DFT results

When an In atom (bonded to 6 O; 3.74 Å from the defect) at an O vacancy with one H 3.6 Å away (charge -1; as H on metal; the missing O was bonded to 3 In; the metals nearest to the vacant site are Ga at 1.7 Å, In at 1.7 Å, In at 2.3 Å, In at 3.1 Å and In at 3.1 Å) in amorphous mixed oxide of indium, gallium and zinc in the atomic proportions 3:1:1 is calculated with LAK on r²SCAN geometries (remark: such values missed their lab check, which had only other elements; a learned potential made the glass; it may ionize in a larger cell; metals trap two of the electrons, and in HSE06 such forms are almost never as stable as charge +1), the C_Q (e²qQ/h) of ¹¹⁵In is -213 MHz.
We ran r²SCAN on an In atom (bonded to 6 O; 3.86 Å from the defect) at an O vacancy (charge 0; the missing O was bonded to 1 In, 1 Ga and 1 Zn; nearest metals Zn at 1.5 Å, In at 1.6 Å, Ga at 2.6 Å, Ga at 3.3 Å and In at 3.7 Å) in a-InGaZnO4 obtained at a quenching rate of 3 K ps⁻¹ (remark: such values missed their lab check, which had only other elements; a learned potential made the glass) and found that its C_Q (e²qQ/h) of ¹¹⁵In is 103 MHz and its quadrupole asymmetry parameter η is 0.77.